Computed values

With PBE+D3(BJ), we obtain for LiAlH4 (I41/a) a theoretical band gap of 4.0 eV.

With GGA-PBEsol, we obtain for AgCuAs2S2 (Pmc21) (+0.8% uniaxial strain along [100]) a longest distance from Cu to its first shell of neighbours of 2.411 Å and a mean transverse strain of -0.273 %.

Calculations on InGaN2 (P4/mmm) with MACE-MPA-0 (machine-learned potential) yield a shear modulus (Hill average) of 105.5 GPa, a Young's modulus (Hill average) of 265.7 GPa, an elastic constant C11 of 335.0 GPa, an elastic constant C12 of 73.77 GPa, an elastic constant C13 of 133.8 GPa and an elastic constant C33 of 301.1 GPa.

With PET-OMat-S (machine-learned potential), we obtain for CoNiCu (P3m1) a lowest optical phonon at the zone centre (negative if imaginary) of 108.0 cm⁻¹.

Calculations on AlBN2 (R3m) with rSCAN yield a mean electron mass of 0.42 electron masses.

Calculations on SrMgO₂ (Pnma) with GGA-PBEsol (remark: doubtful: this method may have relaxed the cell to another structure than the given one) yield an energy of formation of -2.9 eV per atom.

With LDA, we obtain for Ag₂CoBi (Fm3̄m) a net moment of 0.3 μB per atom.

With RPBE, we obtain for bcc elemental rubidium (+3% [001] uniaxial strain, lateral dimensions fixed) a density of states within about 0.2 eV of the Fermi level of 0.939 states/eV per atom, a mean Fermi velocity of 7.389 10⁵ m/s, an energy relative to the unstrained cell of 0.386 meV/atom and a uniaxial stress, positive in tension of 0.055 GPa.